DFT results

formula & symmetry & case & method & remark & substitution energy [eV] \\
\hline
AgCd2GaS2Se2 & Pm & Zn substituting for Ga, 1 in 4 & PET-OMAD-S (machine-learned potential) & - & -0.1 \\
Sn2Co & I4/mcm & arsenic substituting for cobalt, substituted fraction x = 1/8 & PET-OMat-S (machine-learned potential) & - & 1.6 \\
1T-ZrTe2 & P-3m1 & hafnium substituting for zirconium, substituted fraction x = 1/9 & PET-MAD-S 1.6 (machine-learned potential) & doubtful: it includes the strain energy of another functional's geometry & 0.2 \\
AuY8Ge5 & I-4 & gallium substituting for germanium (site 1 of 2), substituted fraction x = 1/10 & rev-vdW-DF2 & doubtful: it includes the strain energy of another functional's geometry & 1.1 \\
Ac2GeI2 & R-3m & As substituting for Ge, 1 in 7 & MACE-MPA-0 (machine-learned potential) & doubtful: it includes the strain energy of another functional's geometry & -1.7 \\
La5CaS8 & I-4 & gadolinium substituting for lanthanum (site 1 of 2), substituted fraction x = 1/10 & PBEsol & - & 0.2 \\
WO3 & Pm-3m & Mn substituting for W, 1 in 8 & r2SCAN+rVV10 & doubtful: the cell isn't fully relaxed & 5.8 \\
Zn2Rh4TiGe & P4/mmm & lead substituting for germanium, substituted fraction x = 1/4 & r²SCAN & - & 1.7 \\
B13C2 & R-3m & bromine substituting for boron (next to 2 C), substituted fraction x = 1/26 & PBEsol & - & 4.8 \\
SnPd2 & Pnma & tungsten substituting for tin, substituted fraction x = 1/8 & r²SCAN & - & 3.0 \\
Sn2Zn3O7 & Cmc21 & cadmium substituting for zinc (site 2 of 2), substituted fraction x = 1/12 & r2SCAN+rVV10+SOC & doubtful: it includes the strain energy of another functional's geometry & 0.8 \\
AlAg6Mg & P4/mmm & mercury substituting for aluminum, substituted fraction x = 1/4 & r²SCAN & - & 0.2 \\